DFT results

When the etch step CH3Cl(g) → CH3 (on 1 O) + Cl (on 1 Ti), with the surface's Ti-O parted (CH3Cl breaking its C-Cl bond) on bare anatase TiO2(001) (1.28 nm² cell) is calculated with transition-state theory on ωB97M-V//r2SCAN+rVV10 (remark: not checked against measurements; the surface is metastable, as it has a lower form), the log10 r (r in s⁻¹ per free site) from the gas phase at 1 Torr, 25 °C is -6.0, the log10 r (r in s⁻¹ per free site) from the gas phase at 1 Torr, 250 °C is -2.8, the log10 r (r in s⁻¹ per free site) from the gas phase at 1 Torr, 600 °C is -0.8, the log10 k$_{ads}$→TS (s⁻¹) at 25 °C, adsorbed state as reactant is -4.4, the log10 k$_{ads}$→TS (s⁻¹) at 250 °C, adsorbed state as reactant is 2.7 and the log10 k$_{ads}$→TS (s⁻¹) at 600 °C, adsorbed state as reactant is 6.5.

When a Co–Zn defect pair ($\mathrm{Co_{i}}$–$\mathrm{Zn_{Si}}$) in silicon (charge 0, spin 1/2, about Cs symmetry, nucleus: Si with 4 Si at 2.36 to 2.39 Å and 1 Co at 2.84 Å, 2.84 Å from the atom with the most spin) is calculated with r2SCAN on HSE06 geometries (remark: the ground state is unsure; may be spin-contaminated; the isotropic part lacks core polarization), the ²⁹Si isotropic hyperfine coupling constant is -19.9 MHz and the silicon-29 dipolar hyperfine coupling constant (A∥ − A$_{iso}$)/2 is -1.67 MHz.

We ran rev-vdW-DF2 on the band of the Mo-C stretch of C bonded to Mo and O (mixed with the skeletal bend at C bonded to Mo and O; the lower in wavenumber of 2 such; one mode per cell) at the reacting site after the step Mo(CO)6 → Mo(CO)5* + CO on hydroxylated monoclinic HfO2(-111), with 2.3 terminal OH and 2.3 bridging OH per nm² (1.3 nm² cell) (remark: the product may have lower forms) and found that its average length of the stretching bonds is 2.068 Å.

When the band of the symmetric C-H stretch of CH3 bonded to Si (5 modes per cell) at the reacting site after the step O-H* + SiMe3(NMe2) → O-SiMe3* + HNMe2 on SiO$_2$(101) (α-cristobalite) terminated by 2.4 OH and 2.4 trimethylsilyloxy groups per nm² (1.6 nm² surface cell) is calculated with r2SCAN+rVV10 (remark: one of several forms of this termination; the product may have lower forms), the average length of the stretching bonds is 1.094 Å and the k$_∥$ (Cartesian, interatomic, along the bond) is 30.0 eV/Å².

We ran LAK on r2SCAN geometries on a Ga atom (with a share of the trapped electrons; neighbours O at 1.89, 2.02, 2.10 and 2.10 Å; nearest metal Ga at 2.54 Å; 1.51 Å from the defect) at an O vacancy holding one H (charge -1; as H on metal; the missing O was bonded to 3 Ga; nearest metals Ga at 1.4 Å, Ga at 1.5 Å, Ga at 2.6 Å, Ga at 2.8 Å and Ga at 3.4 Å) in a-Ga$_2$O$_3$ (remark: such values missed their lab check; a learned potential made the glass; the structure isn't a minimum in HSE06; metals trap two of the electrons) and found that its gallium-71 quadrupolar coupling C_Q is -22.4 MHz and its quadrupolar asymmetry parameter η$_Q$ is 0.40.

When an O atom (of a hydroxyl; neighbours Zn at 2.06 Å (which has 4 O), Zn at 2.14 Å (5 O), Ga at 2.15 Å (5 O); H at 0.970 Å; 0.97 Å from the defect) at interstitial H (charge +1; as a hydroxyl; nearest metals Zn at 2.5 Å, Zn at 2.5 Å, Ga at 2.7 Å, Zn at 2.9 Å and Zn at 3.3 Å) in amorphous gallium zinc oxide with an atomic Ga:Zn ratio of 1:5 is calculated with LAK ΔSCF on r2SCAN geometries (remark: a learned potential made the glass; without the cell's charged background, about 0.2 eV higher per unit of positive charge), the O 1s binding energy relative to the average for oxygen in the defect-free film is 2.40 eV.

We ran RPBE on r2SCAN geometries on vacancy-assisted Ga migration in Ti$_2$AlN (#194) (occupying the Al lattice site, associated with a missing Al atom) (remark: the same calculation in r2SCAN missed its lab check) and found that its activation energy of diffusion at a fixed vacancy concentration is 0.64 eV.

We ran r2SCAN+rVV10 on an unsupported 6-cation-layer ZrO$_2$ (010) slab cleaved from the centrosymmetric orthorhombic Pbcn phase (H$_2$O adsorbed on both surfaces at 1 per 26 Å² each, indexed to lattice parameters 5.0, 5.6 and 5.2 Å) (remark: not checked against measurements; the Pbcn crystal isn't quite a minimum; it may have no barrier to the lower form; only metastable) and found that its cation Bader charge averaged over cation layer 1 on both sides (layer 1 = outermost) is 2.65 e, its cation Bader charge averaged over cation layer 2 on both sides (layer 1 = outermost) is 2.68 e and its cation Bader charge averaged over cation layer 3 on both sides (layer 1 = outermost) is 2.69 e.

When C on N's site next to Zr on Al's site in wurtzite AlN (P63mc) (charge +1, spin 1/2, about C3v symmetry, nucleus: Zr with 3 N at 2.04 Å and 1 C at 2.10 Å, part of the defect, 2.1 Å from the atom with the most spin) is calculated with PBEsol on HSE06 geometries (remark: the isotropic part lacks core polarization), the Zr-91 spin-dipolar hyperfine constant A$_{dip}$ (A∥ = A$_{iso}$ + 2A_dip) is -22.1 MHz.

When aqueous [Bi(SO4)(OH)(H2O)5] (distorted pentagonal bipyramidal, singlet, ligand bound by 1 sulfuryl O; ligand, in any protonation state: sulfate) is calculated with B3LYP-D4/C-PCM with no outer waters, the O-H bond distance (most positive H) is 0.972 Å, the vibrational ZPE is 392.9 kJ/mol and the coordination number of bismuth is 7.

When Cu on Ga's site next to Si on As's site in zinc-blende GaAs (F-43m) (in its lowest form at each charge) is calculated with HSE, the lowest principal value of the defect elastic dipole, q = -1, Fermi energy at the valence-band maximum (expansion positive) is -11.8 eV, the intermediate principal value of the elastic dipole tensor (positive = expansive) for charge state -1, Fermi level at the VBM is 1.4 eV and the P$_{max}$(q = -1, E$_F$ = E$_{VBM}$), largest eigenvalue of the elastic dipole tensor (positive = expansion) is 1.4 eV.

When the reaction SiH3N(CH3)2* → SiH2N(CH3)2* + H* on Si-terminated NiSi2(111) precovered with 5.2 CH2CHCH2 per nm² (1.15 nm² cell) is calculated with harmonic transition-state theory on optB88-vdW//rev-vdW-DF2 (remark: the same calculation in rev-vdW-DF2 missed its lab check on clean surfaces' barriers; the surface itself rearranges; the layer has a lower arrangement that the search missed; the search may have missed a lower arrangement of the layer; the barrier may be too low, as DFT didn't follow the whole path; may be too fast, as any rise to the separated fragments isn't counted), the lg(k$_{fwd}$/s⁻¹) at 200 °C is -9.6, the lg(k$_{fwd}$/s⁻¹) at 300 °C is -5.9 and the lg(k$_{fwd}$/s⁻¹) at 400 °C is -3.2.

We ran r²SCAN on a H–Nb defect pair ($\mathrm{H_{i}}$–$\mathrm{Nb_{W}}$) in 2H-tungsten diselenide (2H polytype, at the measured lattice, charge 0, atom: W with 1 H at 1.89 Å and 6 Se at 2.52 to 2.56 Å, 1.9 Å from the defect) and found that its ground-state q$_{Bader}$(W) is 1.17 e and its defect-induced change in the Bader charge on tungsten is 0.09 e.

When an adsorbed Ti monomer on clean α-Al$_2$O$_3$(0001) is calculated with HSE06//r2SCAN+rVV10 (remark: the same calculation in r2SCAN+rVV10 missed its lab check on barriers), the hopping barrier along the easiest diffusion direction is 0.991 eV.

We ran TASK on a Si vacancy near the interface of SiO2 on 4H-SiC(11-20) (2.3 Å into the 4H-SiC from interface 1, at a site bonded to 4 C) (remark: one site in one model; the defect moves or rebonds away from this site; the same calculation in HSE06 missed its lab check) and found that its effective correlation energy U_eff at charge state -2 is 1.41 eV.

We ran optB88-vdW//rev-vdW-DF2 on Al(dmap)I2 adsorbed on Al/Cu-terminated η2-CuAl(001) (axes b < c < a) (dmap: 1-dimethylamino-2-propoxide) (remark: the same calculation in rev-vdW-DF2 missed its lab check on binding energies; some starts fell apart, so it may be short-lived) and found that its adsorption free energy in the harmonic approximation at 200 °C and 10 Pa is -1.04 eV, its adsorption free energy in the harmonic approximation at 300 °C and 10 Pa is -0.73 eV and its adsorption free energy in the harmonic approximation at 400 °C and 10 Pa is -0.43 eV.

When a lattice B atom given an initial recoil energy in boron nitride (hexagonal BN structure, atom with 3 N neighbours, 192 atoms at 0 K, lattice from r2SCAN+rVV10, recoil direction [-0.46 -0.54 1 -0.4] (46° from a bond), passing 1.0 Å from the N atom 1.0 Å along the path) is calculated with r2SCAN molecular dynamics (remark: not checked against measurements), the displacement threshold energy E$_d$ for creating a stable defect of any kind is 23.7 eV and the displacement threshold energy E$_d$ for creating a Frenkel pair of any atom is 23.7 eV.

We ran PBEsol on HSE06 geometries on a Ga–B defect pair ($\mathrm{Ga_{Mg}}$–$\mathrm{B_{Mg}}$) in magnesia (charge +1, spin 1/2, about Cs symmetry, nucleus: B with 3 O at 1.53 Å and 3 Mg at 2.53 Å, part of the defect and with the most spin) (remark: this charge is never the stable one) and found that its a$_{iso}$(¹¹B) is 540 MHz, its b(¹¹B) (A∥ = a + 2b) is 29.7 MHz, its nuclear quadrupole coupling constant of ¹¹B is -0.65 MHz and its spin density integrated over the atom's Voronoi cell is 0.532 electrons.

When a Ta–Al defect pair ($\mathrm{Ta_{Hf}}$–$\mathrm{Al_{Zr}}$) in ordered Hf$_{0.5}$Zr$_{0.5}$O$_2$ (#7) (polar orthorhombic phase, Hf and Zr in alternate (001) planes, charge -1, spin 1/2, about C1 symmetry, nucleus: Ta with 7 O at 2.01 to 2.29 Å, part of the defect and with the most spin) is calculated with DD-PBE0 on HSE06 geometries (remark: transition-metal guests' couplings missed their lab check; much of the isotropic part may be the PAW potential's error; the PAW potential made test molecules' isotropic parts too large; the orbital term is left out, and may be large; the isotropic part lacks core polarization), the A$_{iso}$(¹⁸¹Ta) is -533 MHz.

We ran RPBE//rev-vdW-DF2 on SiH$_3$Cl adsorbed on Si-terminated PtSi(011) (axes b < a < c) precovered with 17.7 Pt per nm² (supercell area of 1.58 nm²) (remark: the same calculation in rev-vdW-DF2 missed its lab check on clean surfaces; an adsorbed state may be short-lived; it may split as it lands) and found that its ΔE$_{ads}$ (negative for stable adsorption) is 0.21 eV.

When a shorted capacitor of tetragonal (P42/nmc) HfO2 (100) between O-ended RuO2(100) electrodes (8 cation planes thick, clamped to the polar phase's lattice, pseudocubic indices, fourfold axis in the plane along the polar phase's long axis, rutile RuO2 strained to fit the film, abrupt single-domain model, at the narrower of its two interfaces) is calculated with r2SCAN+rVV10 (remark: not checked against measurements; the film's middle turned polar; an electrode reconstructed; the film reconstructed here), the distance between the film's outermost cation plane and the first electrode plane is 1.60 Å, the out-of-plane buckling of the electrode's atomic layer adjacent to the film is 0.92 Å, the areal charge density σ of the nearer electrode half from Bader analysis is -1.38 e/nm², the mean Bader charge on the outermost oxygen atoms of the film is -1.12 e and the signed distance from the film's outermost cation plane to its outermost oxygen atom (outward positive) is 1.38 Å.

We ran r²SCAN on an O atom (bonded to 3 Ga; 3.20 Å from the defect) at an O vacancy (charge +2; the missing O was bonded to 1 In, 1 Ga and 1 Zn; nearest metals Zn at 2.2 Å, In at 2.4 Å, Ga at 2.7 Å, Ga at 3.2 Å and Ga at 3.8 Å) in amorphous multicomponent oxide with In, Ga and Zn cations in a mole ratio of 1:4:1 (remark: such values missed their lab check; a learned potential made the glass) and found that its C_Q (e²qQ/h) of ¹⁷O is 6.15 MHz and its quadrupolar asymmetry parameter η$_Q$ is 0.12.

We ran LDA on layered hexagonal AlN co-doped with 4.17 cat% In and 4.17 cat% La, held flat (0 GPa, Al$_{44}$In$_2$La$_2$N$_{48}$ quasirandom supercell, single configuration) (remark: not checked against measurements) and found that its energy relative to the wurtzite phase is 235.1 meV per formula unit.

When vacancy-assisted Cu migration in platinum dialuminide (#225) (occupying the Al lattice site, associated with a missing Al atom) is calculated with PBEsol on r2SCAN geometries (remark: not checked against measurements), the binding energy of the solute–vacancy pair (positive values mean binding) is -0.01 eV.

When an O atom (bonded to 2 In and 2 Zn; 3.54 Å from the defect) at interstitial H (charge +1; as a hydroxyl; nearest metals In at 2.3 Å, In at 2.6 Å, In at 2.7 Å, In at 2.9 Å and In at 3.3 Å) in amorphous multicomponent oxide with In, Ga and Zn cations in a mole ratio of 3:1:1 is calculated with r²SCAN (remark: such values missed their lab check; a learned potential made the glass; includes a lasting rearrangement of the glass), the C_Q (e²qQ/h) of ¹⁷O is 3.91 MHz and the quadrupolar asymmetry parameter η$_Q$ is 0.76.

When Ge_2O≡Ge dangling bond near the Ge(001)/SiO$_2$ interface (Ge side of interface 1, d = 0.6 Å) is calculated with HSE (remark: one site in one model; a metastable level; this method failed its lab check on Si and SiC), the trap energy E$_T$ − E$_V$ for the 0/-1 transition, with respect to the a-SiO$_2$ valence band is 3.42 eV and the trap depth below the conduction band of amorphous SiO$_2$, 0/-1 transition is 4.06 eV.

We ran r2SCAN+rVV10 on the band of the antisymmetric Ru-O stretch of O bonded to two Ru (one mode per cell) at the reacting site after the step RuO4 → RuO3* + O* on pristine Ru(0001) (1.0 nm² surface cell) (remark: the product may have lower forms) and found that its average length of the stretching bonds is 1.926 Å and its k$_∥$ (Cartesian, interatomic, along the bond) is 11.1 eV/Å².

We ran r²SCAN on a V_O–2H complex near the o-Hf$_{0.5}$Zr$_{0.5}$O$_2$(100)/a-Al$_2$O$_3$ interface (depth in a-Al$_2$O$_3$ = 0.0 Å, relative to interface 1) (remark: one site in one model; a lower electronic state wasn't relaxed; not checked against measurements) and found that its E$_{bind}$(2 H) referenced to free atoms, positive for binding, q = -2 for both initial and final states is 6.26 eV.

We ran r2SCAN+rVV10//rev-vdW-DF2 on the reaction Si2H6* → SiH3SiH2* + H* on Si-terminated Mo3Si(110) precovered with 3.0 CO per nm² (1.35 nm² cell) (remark: the same calculation in rev-vdW-DF2 missed its lab check on clean surfaces' barriers; an adsorbate has partly split; the saddle has no imaginary mode on a rigid slab) and found that its reaction barrier measured from the adsorbed reactant is 0.02 eV and its reverse barrier referenced to the products adsorbed separately is 0.49 eV.

We ran ωB97M-V//ωB97X-D3(BJ) (ωB97X-V for some structures) on the product-side complex on the gas-phase ligand-exchange pathway from RuHF$_4$ + AlH$_3$ to RuH$_2$F$_3$ + AlH$_2$F (quartet spin state) (remark: not checked against measurements) and found that its 298 K enthalpy referenced to the isolated reactants is -213.4 kJ/mol.

We ran r2SCAN+rVV10 on a single Mo atom adsorbed at an A-type, square-microfaceted step of Os(0001) and found that its d$_{NN}$(Os) at the step foot is 2.48 Å, its q$_{Bader}$ at the step foot is 0.69 e and its unsigned Hirshfeld atomic spin moment at the foot of the step is 0.00 Bohr magnetons.

When Hacac adsorbed on Al-terminated Ni2Al3(10-11) (Hacac: acetylacetone (enol)) is calculated with detailed balance with unit sticking on r2SCAN+rVV10//rev-vdW-DF2 (remark: the same calculation in rev-vdW-DF2 missed its lab check on binding energies), the log10(k$_{des}$/s⁻¹) at 200 °C is -12.7, the log10(k$_{des}$/s⁻¹) at 300 °C is -7.1 and the log10(k$_{des}$/s⁻¹) at 400 °C is -3.2.